Computed values

1. CHCCHCCCH adsorbed on Ru(10-11): optB88-vdW//rev-vdW-DF2 (remark: the same calculation in rev-vdW-DF2 missed its lab check) formation energy w.r.t. CH4(g) + H2(g) 5.45 eV
2. interstitial O2 in low-density a-InGaZnO4 (5.53 g/cm³), site beside a cavity, triplet O2 when q = 0, no metal–O bond at either end, n-type limit with EF at the CBM, vs. O2 gas: HISS (remark: a learned potential made the glass; not checked against measurements, and a related check on crystals missed; without dispersion; one site in one model; includes a lasting rearrangement of the glass) E_f (q = -1) -0.36 eV
3. oxygen vacancy near the a-HfO2/a-SiO2 interface, 2.7 Å into a-HfO2 from interface 1, 3 Hf neighbors, EF = E_VBM(a-HfO2), O2 molecule reference: HISS (remark: one site in one model; includes a wider rearrangement of the stack; not converged with the cell's size; a lower structure may be missing; not checked against measurements) E_f (q = +2) -2.71 eV
4. CNH2* on Al-terminated θ-CuAl2(001): r²SCAN+rVV10//rev-vdW-DF2 (remark: the same calculation in rev-vdW-DF2 missed its lab check) ΔEf (vs. CH4(g), NH3(g), H2(g)) 1.87 eV
5. O vacancy close to the interface between Al2O3 and the cation-terminated (001) surface of In0.5Ga0.5As, 5.8 Å into the amorphous Al2O3 from interface 2, the lower cation-terminated (001) face of In0.5Ga0.5As against Al2O3, at a site bonded to 3 Al, Fermi level at the VBM of In0.5Ga0.5As, against O2 molecules: HISS (remark: one site in one model; not checked against measurements) E_f (q = 0) 6.70 eV
6. SiH2N(CH3)2/W(110): optB88-vdW//rev-vdW-DF2 (remark: the same calculation in rev-vdW-DF2 missed its lab check) formation energy referenced to gas-phase CH4, NH3, SiH4 and H2 -1.09 eV
7. CF2C(O)CCO adsorbed on Cu(111): RPBE//rev-vdW-DF2 (remark: the same calculation in rev-vdW-DF2 missed its lab check) formation energy referenced to gas-phase H2O, CH4, HF and H2 10.43 eV
8. interstitial O in amorphous In-Zn oxide (In:Zn = 5:1), at a site where it rests at charge 0 as a peroxide ion, with O bonded to In at 2.12 Å, In at 2.19 Å, and O bonded to In at 2.18 Å, In at 2.42 Å, Fermi level at the conduction band minimum, against ½O2: hybrid DFT (HSE06) (remark: a learned potential made the glass; not checked against measurements, and a related check on crystals missed; a single hole may be bound too weakly; one site in one model) E_f (q = -1) 1.04 eV
9. H_i in a-In-Ga-Zn-O (In:Ga:Zn = 2:1:3), mean across sites, EF at CBM, reservoir ½H2: DD-PBE0 (remark: a learned potential made the glass; not checked against measurements; some of its traps are shallow in r2SCAN, and may ionise in a larger cell) E_f (q = -1) 0.36 eV
10. CH2CNHCH2/Co(0001): optB88-vdW//rev-vdW-DF2 (remark: the same calculation in rev-vdW-DF2 missed its lab check) ΔEf (vs. CH4(g), NH3(g), H2(g)) 3.29 eV
11. adsorbed MoCl2 on Si-terminated tetragonal MoSi2(112): r²SCAN+rVV10//rev-vdW-DF2 (remark: the same calculation in rev-vdW-DF2 missed its lab check) ΔEf (vs. Mo(s), HCl(g), H2(g)) -3.07 eV
12. P2/Mo(110): optB88-vdW//rev-vdW-DF2 (remark: the same calculation in rev-vdW-DF2 missed its lab check; some starts fell apart, so it may be short-lived) formation energy w.r.t. PH3(g) + H2(g) -3.36 eV